[r2SCAN meta-GGA] yttrium orthovanadate [Cmcm]: E − E(I41/amd) = 96.68 meV per atom
[HISS] strontium disilicide [P-3m1] (remark: doubtful: it includes the strain energy of another functional's geometry): E − E(I41/amd) = -54.44 meV per atom